Relaxed structures from a DFT study of SiH3N(CH3)2 adsorbed on Si-terminated PtSi(011) (axes b < a < c) precovered with 3.8 N(CH3)2 per nm²

They can include metastable forms and reference structures, such as a clean host or a free molecule. Learned potentials proposed many of the starting structures, and made any amorphous part.

A slab (C14H45N7Pt48Si49), relaxed in rev-vdW-DF2 with the first 48 atoms held:
163
Lattice="13.2958 0 0 -5.9615 11.8844 0 0 0 27.5" pbc="T T F"
Si 6.135 1.099 6
Si 12.101 1.52 6
Si 1.321 4.07 6
Si 7.286 4.491 6
Si -3.494 7.041 6
Si 2.472 7.462 6
Si 4.988 10.012 6
Si -2.342 10.433 6
Pt 3.877 0.831 6.859
Pt 8.06 2.352 6.859
Pt -0.938 3.802 6.859
Pt 3.245 5.323 6.859
Pt 7.544 6.773 6.859
Pt -1.569 8.294 6.859
Pt 2.729 9.744 6.859
Pt 6.912 11.265 6.859
Pt 10.164 0.376 7.21
Pt 1.167 1.826 7.21
Pt 5.35 3.347 7.21
Pt 9.648 4.797 7.21
Pt 0.535 6.318 7.21
Pt 4.834 7.768 7.21
Pt -4.279 9.289 7.21
Pt 0.019 10.739 7.21
Si 7.906 0.108 8.069
Si 10.422 2.658 8.069
Si 3.091 3.079 8.069
Si 5.607 5.629 8.069
Si -1.723 6.051 8.069
Si 0.793 8.601 8.069
Si 6.758 9.022 8.069
Si -4.021 11.572 8.069
Si 4.608 0.151 9.099
Si 7.124 2.701 9.099
Si -0.206 3.122 9.099
Si 2.31 5.672 9.099
Si 8.275 6.093 9.099
Si -2.505 8.643 9.099
Si 3.461 9.065 9.099
Si 5.977 11.615 9.099
Pt 0.567 0.984 9.958
Pt 4.866 2.433 9.958
Pt 9.049 3.955 9.958
Pt 0.051 5.405 9.958
Pt 4.234 6.926 9.958
Pt 8.533 8.376 9.958
Pt -0.58 9.897 9.958
Pt 3.719 11.347 9.958
Pt 6.939 0.468 10.28
Pt 11.179 1.958 10.29
Pt 2.123 3.44 10.281
Pt 6.366 4.927 10.268
Pt -2.69 6.407 10.262
Pt 1.546 7.896 10.251
Pt 5.798 9.381 10.268
Pt -3.264 10.87 10.266
Si 2.847 1.297 11.078
Si 8.93 1.654 11.071
Si -1.958 4.267 11.097
Si 4.123 4.615 11.074
Si 6.524 7.236 11.087
Si -0.693 7.582 11.102
Si 1.688 10.204 11.078
Si 7.792 10.56 11.092
Si -0.438 1.19 12.307
Si 5.518 1.621 12.288
Si 8.028 4.163 12.29
Si 0.689 4.575 12.294
Si 3.236 7.128 12.286
Si 9.17 7.555 12.302
Si -1.581 10.11 12.272
Si 4.401 10.519 12.269
Pt 10.002 5.36 13.049
Pt 0.894 6.888 13.019
Pt 3.583 0.4 13.138
Pt 10.52 0.939 13.082
Pt 1.523 2.369 13.107
Pt 5.685 3.917 13.053
Pt 5.206 8.329 13.067
Pt -3.929 9.851 13.053
Pt 0.389 11.32 13.121
Pt 7.836 1.883 13.179
Pt -1.253 3.385 13.215
Pt 2.999 4.842 13.155
Pt 7.217 6.344 13.18
Pt -1.814 7.821 13.197
Pt 2.417 9.306 13.164
Pt 6.695 10.795 13.195
Si 2.666 11.593 14.04
Si 3.784 2.725 14.137
Si 9.781 3.108 14.141
Si -1.057 5.69 14.141
Si 4.948 6.077 14.129
Si 7.467 8.646 14.147
Si 0.107 9.057 14.11
Si 1.36 0.117 14.153
H 5.996 1.736 15.553
H 7.432 3.802 15.578
H 2.583 6.691 15.638
H 9.432 7.247 15.638
H 3.834 8.808 15.679
N 4.095 2.565 15.84
H 0.259 3.839 15.788
N 4.64 6.255 15.838
H 5.12 11.165 15.773
N 1.269 0.162 15.887
H -0.417 1.399 15.902
N 9.443 3.221 15.853
N -0.82 5.639 15.865
N 7.697 8.412 15.855
H 10.465 0.925 16.041
N 3.002 11.316 15.986
H -3.112 10.673 16.067
H -1.676 7.533 16.215
C 5.228 1.812 16.334
C 8.232 3.865 16.328
H 5.775 9.088 16.328
C 4.388 11.762 16.334
H 11.434 2.891 16.441
H 2.201 3.258 16.403
H 6.624 5.928 16.42
C 3.307 6.346 16.393
C 8.866 7.767 16.424
H 8.092 1.29 16.495
C 0.076 4.678 16.475
H 8.421 4.932 16.549
H 1.458 9.159 16.495
Si 2.886 9.561 16.523
H 1.003 11.775 16.522
H 4.936 0.784 16.632
C 0.229 0.861 16.612
H 1.042 5.147 16.724
C -1.052 6.788 16.722
C -3.803 11.243 16.706
C 7.977 0.234 16.768
C 10.497 3.292 16.846
H 2.959 5.375 16.774
C 5.609 5.755 16.797
C 6.738 8.91 16.822
C 3.095 2.814 16.855
H -3.751 8.483 16.922
H 5.481 4.673 16.994
H -0.1 7.283 17.005
H 12.9 0.16 17.198
H 5.67 2.311 17.218
H 10.683 4.335 17.162
H 8.563 7.019 17.183
H 0.645 1.597 17.325
H 7.878 3.39 17.265
H 3.301 7.042 17.261
H 7.062 9.85 17.307
H -4.368 10.532 17.333
H 2.799 1.886 17.37
H -0.347 4.28 17.417
H 4.544 11.648 17.419
H -3.2 11.868 17.391
H 3.486 3.503 17.631
H 6.576 8.166 17.622
H 10.218 2.705 17.745
H -1.557 6.474 17.657
H 8.167 0.102 17.847
H 5.497 6.29 17.758
H 3.35 9.656 17.949

A slab (C14H45N7Pt48Si49), relaxed in rev-vdW-DF2 with the first 48 atoms held:
163
Lattice="13.2958 0 0 -5.9615 11.8844 0 0 0 27.5" pbc="T T F"
Si 6.135 1.099 6
Si 12.101 1.52 6
Si 1.321 4.07 6
Si 7.286 4.491 6
Si -3.494 7.041 6
Si 2.472 7.462 6
Si 4.988 10.012 6
Si -2.342 10.433 6
Pt 3.877 0.831 6.859
Pt 8.06 2.352 6.859
Pt -0.938 3.802 6.859
Pt 3.245 5.323 6.859
Pt 7.544 6.773 6.859
Pt -1.569 8.294 6.859
Pt 2.729 9.744 6.859
Pt 6.912 11.265 6.859
Pt 10.164 0.376 7.21
Pt 1.167 1.826 7.21
Pt 5.35 3.347 7.21
Pt 9.648 4.797 7.21
Pt 0.535 6.318 7.21
Pt 4.834 7.768 7.21
Pt -4.279 9.289 7.21
Pt 0.019 10.739 7.21
Si 7.906 0.108 8.069
Si 10.422 2.658 8.069
Si 3.091 3.079 8.069
Si 5.607 5.629 8.069
Si -1.723 6.051 8.069
Si 0.793 8.601 8.069
Si 6.758 9.022 8.069
Si -4.021 11.572 8.069
Si 4.608 0.151 9.099
Si 7.124 2.701 9.099
Si -0.206 3.122 9.099
Si 2.31 5.672 9.099
Si 8.275 6.093 9.099
Si -2.505 8.643 9.099
Si 3.461 9.065 9.099
Si 5.977 11.615 9.099
Pt 0.567 0.984 9.958
Pt 4.866 2.433 9.958
Pt 9.049 3.955 9.958
Pt 0.051 5.405 9.958
Pt 4.234 6.926 9.958
Pt 8.533 8.376 9.958
Pt -0.58 9.897 9.958
Pt 3.719 11.347 9.958
Pt 6.357 4.925 10.245
Pt 6.941 0.461 10.274
Pt 11.181 1.958 10.271
Pt 2.123 3.44 10.286
Pt -2.687 6.414 10.279
Pt 1.554 7.898 10.261
Pt 5.79 9.383 10.261
Pt -3.264 10.866 10.292
Si 2.852 1.293 11.077
Si 8.943 1.641 11.084
Si -1.959 4.268 11.083
Si 4.108 4.631 11.107
Si 6.506 7.235 11.081
Si -0.689 7.59 11.084
Si 1.708 10.204 11.078
Si 7.787 10.557 11.074
Si 5.549 1.563 12.249
Si -0.436 1.212 12.292
Si 8.066 4.155 12.279
Si 0.718 4.583 12.298
Si 3.241 7.123 12.285
Si 9.182 7.564 12.295
Si -1.59 10.102 12.301
Si 4.373 10.551 12.291
Pt 5.718 3.883 12.961
Pt 0.893 6.887 13.025
Pt 10.512 0.969 13.088
Pt 1.544 2.385 13.109
Pt 10.01 5.362 13.09
Pt 7.225 6.326 13.146
Pt 5.213 8.342 13.071
Pt 2.447 9.309 13.146
Pt -3.947 9.853 13.131
Pt 6.674 10.814 13.15
Pt 0.395 11.271 13.092
Pt 3.575 0.395 13.173
Pt 7.836 1.872 13.176
Pt -1.238 3.39 13.166
Pt 3.025 4.847 13.25
Pt -1.803 7.837 13.174
Si 3.856 2.689 14.04
Si 1.313 0.144 14.145
Si -1.019 5.716 14.125
Si 4.959 6.086 14.135
Si 7.426 8.669 14.125
Si 0.21 9.019 14.142
Si 2.661 11.618 14.132
Si 9.801 3.134 14.156
H -0.443 1.84 15.611
H 6.474 2.68 15.601
H 1.087 4.563 15.571
H 4.763 10.454 15.645
H 5.198 0.537 15.692
H 8.094 4.834 15.712
N -0.727 5.578 15.829
H -3.666 8.215 15.802
N 7.542 8.425 15.845
H -1.753 10.087 15.832
N 2.926 11.449 15.841
N 1.013 0.333 15.858
N 9.503 3.273 15.865
N 0.078 9.074 15.873
N 4.386 2.485 15.977
H 5.66 4.196 16.064
H 1.831 7.94 16.128
H 5.456 8.338 16.118
H 3.487 0.576 16.204
C 4.469 1.037 16.345
C -0.153 1.058 16.328
H 10.547 1.514 16.316
C 5.708 3.116 16.26
H -2.577 6.391 16.348
H 7.365 0.875 16.437
C 0.37 4.811 16.366
H -3.739 10.586 16.406
C 3.963 10.593 16.387
H 12.284 0.375 16.466
C 8.631 4.255 16.478
C 8.781 8.014 16.472
C -1.1 9.574 16.552
H 8.758 6.936 16.703
C 6.383 8.115 16.66
C 1.002 8.349 16.727
H 3.587 9.593 16.673
C 10.16 2.404 16.823
H 0.01 3.869 16.822
H 3.265 4.744 16.829
C -1.716 5.911 16.824
C -4.527 11.223 16.826
C 1.902 11.845 16.789
H 1.892 2.64 16.867
H 6.358 7.042 16.942
H 1.131 11.07 16.937
H -1.681 8.76 17.023
Si 3.193 3.29 17.096
H 7.901 3.755 17.14
H 9.19 4.959 17.116
H 7.929 10.57 17.124
H 0.904 5.384 17.15
H 0.502 7.511 17.24
H 0.056 1.532 17.308
H 5.963 2.933 17.317
H 10.994 2.912 17.345
H 4.404 11.059 17.291
H 4.785 0.949 17.398
H -2.061 5.009 17.362
H 8.944 8.553 17.425
H -0.828 10.287 17.357
H 1.426 9.012 17.506
H 9.442 2.074 17.595
H -1.305 6.601 17.587
H 6.4 8.709 17.596
H -4.139 11.718 17.74
H 8.326 0.179 17.768
H 3.714 2.974 18.462

A slab (C14H45N7Pt48Si49), relaxed in rev-vdW-DF2 with the first 48 atoms held:
163
Lattice="13.2958 0 0 -5.9615 11.8844 0 0 0 27.5" pbc="T T F"
Si 6.135 1.099 6
Si 12.101 1.52 6
Si 1.321 4.07 6
Si 7.286 4.491 6
Si -3.494 7.041 6
Si 2.472 7.462 6
Si 4.988 10.012 6
Si -2.342 10.433 6
Pt 3.877 0.831 6.859
Pt 8.06 2.352 6.859
Pt -0.938 3.802 6.859
Pt 3.245 5.323 6.859
Pt 7.544 6.773 6.859
Pt -1.569 8.294 6.859
Pt 2.729 9.744 6.859
Pt 6.912 11.265 6.859
Pt 10.164 0.376 7.21
Pt 1.167 1.826 7.21
Pt 5.35 3.347 7.21
Pt 9.648 4.797 7.21
Pt 0.535 6.318 7.21
Pt 4.834 7.768 7.21
Pt -4.279 9.289 7.21
Pt 0.019 10.739 7.21
Si 7.906 0.108 8.069
Si 10.422 2.658 8.069
Si 3.091 3.079 8.069
Si 5.607 5.629 8.069
Si -1.723 6.051 8.069
Si 0.793 8.601 8.069
Si 6.758 9.022 8.069
Si -4.021 11.572 8.069
Si 4.608 0.151 9.099
Si 7.124 2.701 9.099
Si -0.206 3.122 9.099
Si 2.31 5.672 9.099
Si 8.275 6.093 9.099
Si -2.505 8.643 9.099
Si 3.461 9.065 9.099
Si 5.977 11.615 9.099
Pt 0.567 0.984 9.958
Pt 4.866 2.433 9.958
Pt 9.049 3.955 9.958
Pt 0.051 5.405 9.958
Pt 4.234 6.926 9.958
Pt 8.533 8.376 9.958
Pt -0.58 9.897 9.958
Pt 3.719 11.347 9.958
Pt 6.935 0.466 10.272
Pt 11.18 1.959 10.27
Pt 2.126 3.431 10.283
Pt 6.357 4.919 10.253
Pt -2.686 6.414 10.282
Pt 1.549 7.9 10.265
Pt 5.789 9.383 10.255
Pt -3.258 10.87 10.305
Si 2.861 1.29 11.113
Si 8.94 1.64 11.081
Si -1.963 4.269 11.084
Si 4.113 4.62 11.097
Si 6.513 7.235 11.06
Si -0.695 7.595 11.089
Si 1.7 10.211 11.075
Si 7.791 10.559 11.063
Si -0.442 1.214 12.284
Si 5.537 1.581 12.271
Si 8.072 4.15 12.285
Si 0.7 4.593 12.287
Si 3.222 7.14 12.259
Si 9.201 7.571 12.291
Si -1.597 10.123 12.318
Si 4.368 10.558 12.283
Pt 5.719 3.892 13.014
Pt 0.881 6.898 13.038
Pt 5.217 8.349 13.047
Pt 10.513 0.975 13.083
Pt 1.533 2.399 13.1
Pt 10.021 5.365 13.104
Pt 7.242 6.325 13.118
Pt 2.436 9.311 13.138
Pt 6.672 10.804 13.129
Pt 0.392 11.282 13.097
Pt 7.842 1.869 13.174
Pt -1.247 3.395 13.17
Pt 3.002 4.86 13.213
Pt -1.798 7.845 13.187
Pt -3.943 9.861 13.152
Pt 3.58 0.42 13.252
Si 4.953 6.106 14.034
Si 1.287 0.161 14.134
Si 3.815 2.732 14.086
Si -0.998 5.707 14.141
Si 7.433 8.652 14.107
Si 2.68 11.604 14.124
Si 9.786 3.137 14.164
Si 0.202 9.04 14.151
H -0.426 2.028 15.525
H 4.794 10.293 15.531
H 6.359 2.572 15.601
H 1.191 4.593 15.58
H 8.086 4.917 15.616
H 5.54 0.999 15.731
N 0.83 0.354 15.817
N -0.679 5.52 15.839
H -3.644 8.236 15.794
N 7.551 8.313 15.812
H -1.75 10.216 15.805
N 3.017 11.376 15.817
N 9.406 3.289 15.861
N 0.042 9.123 15.878
N 4.279 2.688 16.039
H 12.045 0.565 16.12
H 5.169 4.616 16.115
H 5.471 8.122 16.085
C -0.322 1.157 16.187
C 5.605 2.005 16.167
H 1.733 7.912 16.182
H -2.586 6.211 16.329
C 4.023 10.445 16.299
H 10.326 1.49 16.434
C 8.495 4.275 16.411
C 0.491 4.862 16.384
H 3.432 4.587 16.522
C 8.808 8.009 16.462
C -1.111 9.703 16.54
H -4.088 10.533 16.459
H 3.337 0.315 16.649
H 7.707 0.953 16.605
C 4.383 4.053 16.639
C 6.409 7.96 16.631
H 3.605 9.453 16.556
H 8.85 6.942 16.736
C -1.693 5.817 16.827
C 0.934 8.398 16.763
C -4.925 11.169 16.771
H 1.145 11.171 16.831
C 2.048 11.804 16.811
C 10.027 2.45 16.872
H 7.652 3.784 16.938
H 0.207 3.937 16.922
H 6.446 6.895 16.938
H 7.474 10.535 16.882
Si 3.157 1.702 17.1
H 1.843 2.374 17.116
H 1.022 5.516 17.104
H -1.717 8.93 17.051
H -0.214 1.512 17.231
H 5.881 1.949 17.233
H 9.002 4.916 17.155
H 4.512 10.853 17.206
H 10.915 2.929 17.329
H 0.392 7.62 17.327
H -0.804 10.441 17.309
H -1.977 4.914 17.398
H 8.925 8.591 17.398
H 1.401 9.078 17.502
H -1.342 6.57 17.56
H 6.39 8.573 17.556
H 9.31 2.244 17.685
H 4.647 3.966 17.706
H -4.69 11.592 17.773
H 2.511 11.786 17.812
H 3.788 1.86 18.45

A slab (C14H45N7Pt48Si49), relaxed in rev-vdW-DF2 with the first 48 atoms held:
163
Lattice="13.2958 0 0 -5.9615 11.8844 0 0 0 27.5" pbc="T T F"
Si 6.135 1.099 6
Si 12.101 1.52 6
Si 1.321 4.07 6
Si 7.286 4.491 6
Si -3.494 7.041 6
Si 2.472 7.462 6
Si 4.988 10.012 6
Si -2.342 10.433 6
Pt 3.877 0.831 6.859
Pt 8.06 2.352 6.859
Pt -0.938 3.802 6.859
Pt 3.245 5.323 6.859
Pt 7.544 6.773 6.859
Pt -1.569 8.294 6.859
Pt 2.729 9.744 6.859
Pt 6.912 11.265 6.859
Pt 10.164 0.376 7.21
Pt 1.167 1.826 7.21
Pt 5.35 3.347 7.21
Pt 9.648 4.797 7.21
Pt 0.535 6.318 7.21
Pt 4.834 7.768 7.21
Pt -4.279 9.289 7.21
Pt 0.019 10.739 7.21
Si 7.906 0.108 8.069
Si 10.422 2.658 8.069
Si 3.091 3.079 8.069
Si 5.607 5.629 8.069
Si -1.723 6.051 8.069
Si 0.793 8.601 8.069
Si 6.758 9.022 8.069
Si -4.021 11.572 8.069
Si 4.608 0.151 9.099
Si 7.124 2.701 9.099
Si -0.206 3.122 9.099
Si 2.31 5.672 9.099
Si 8.275 6.093 9.099
Si -2.505 8.643 9.099
Si 3.461 9.065 9.099
Si 5.977 11.615 9.099
Pt 0.567 0.984 9.958
Pt 4.866 2.433 9.958
Pt 9.049 3.955 9.958
Pt 0.051 5.405 9.958
Pt 4.234 6.926 9.958
Pt 8.533 8.376 9.958
Pt -0.58 9.897 9.958
Pt 3.719 11.347 9.958
Pt -2.688 6.401 10.245
Pt -3.271 10.868 10.246
Pt 6.945 0.471 10.294
Pt 11.181 1.958 10.282
Pt 2.125 3.444 10.268
Pt 6.357 4.93 10.293
Pt 1.554 7.898 10.262
Pt 5.793 9.392 10.274
Si 2.835 1.297 11.082
Si 8.939 1.652 11.085
Si -1.961 4.269 11.115
Si 4.116 4.614 11.097
Si 6.521 7.243 11.069
Si -0.685 7.568 11.07
Si 1.71 10.206 11.084
Si 7.792 10.563 11.113
Si -0.441 1.21 12.288
Si 5.536 1.635 12.303
Si 8.016 4.175 12.286
Si 0.711 4.599 12.282
Si 3.213 7.147 12.285
Si 9.173 7.572 12.283
Si -1.571 10.116 12.289
Si 4.378 10.54 12.286
Pt 9.998 5.365 13.027
Pt 5.193 8.332 13.048
Pt -3.916 9.872 13.035
Pt 3.583 0.404 13.14
Pt 10.509 0.945 13.076
Pt 1.539 2.406 13.085
Pt 5.68 3.934 13.131
Pt 0.887 6.914 13.084
Pt -1.818 7.812 13.123
Pt 0.4 11.303 13.134
Pt 7.844 1.905 13.189
Pt -1.242 3.38 13.218
Pt 3.011 4.879 13.182
Pt 7.233 6.366 13.166
Pt 2.429 9.334 13.17
Pt 6.686 10.803 13.217
Si 1.304 0.15 14.103
Si 3.782 2.729 14.126
Si -1.008 5.671 14.076
Si 0.161 9.049 14.117
Si 9.798 3.117 14.173
Si 4.981 6.134 14.161
Si 7.418 8.651 14.152
Si 2.672 11.644 14.158
H 5.847 1.551 15.68
H 3.916 8.299 15.688
H -1.615 10.625 15.683
H 5.046 11.748 15.735
N 3.93 2.4 15.819
H 8.159 6.454 15.779
N -0.252 9.021 15.801
H 7.819 2.124 15.928
N 9.543 3.321 15.879
N 4.725 6.359 15.856
N 7.659 8.496 15.861
N 2.964 11.466 15.855
H -0.347 2.723 16.215
H 1.972 3.046 16.211
H -2.057 4.535 16.227
H 0.978 7.356 16.193
H 5.447 4.443 16.317
H 7.161 10.499 16.279
H 0.925 11.236 16.304
C 5.061 1.728 16.426
C -1.341 9.803 16.36
C 8.338 2.866 16.547
C 8.26 7.316 16.456
C 4.198 7.569 16.46
H -2.245 9.181 16.518
C 4.279 11.454 16.465
C 0.137 7.904 16.642
C 2.771 2.462 16.685
H 7.641 3.706 16.739
C 10.294 4.247 16.709
H 9.341 7.465 16.66
C 7.667 9.646 16.75
H 4.756 0.75 16.844
C 5.03 5.322 16.823
H -0.698 7.188 16.786
C 1.901 11.176 16.799
H -0.017 1.121 16.914
H 2.373 1.45 16.91
H 9.723 5.17 16.917
H 4.531 10.449 16.857
H -4.598 9.961 17.014
C -0.516 2.092 17.101
H 0.65 4.91 17.07
H 3.306 7.339 17.076
H 4.956 8.036 17.119
H 11.693 1.9 17.168
H 2.006 10.163 17.233
H 10.272 0.279 17.314
H 5.481 2.329 17.257
H -1.047 10.228 17.339
H 4.124 5.011 17.377
H 7.763 7.074 17.414
H 8.592 2.404 17.52
H 7.885 0.022 17.631
H 3.036 2.94 17.646
H 5.769 5.69 17.562
H 0.445 8.27 17.641
H 10.528 3.774 17.68
H 7.136 9.4 17.689
N 0.018 2.712 18.302
Si 0.295 4.409 18.43
H -0.868 5.225 18.93
H 0.389 0.902 19.316
H 1.412 4.629 19.401
C -0.102 1.879 19.483
H 12.137 1.675 19.754
H 0.383 2.357 20.347
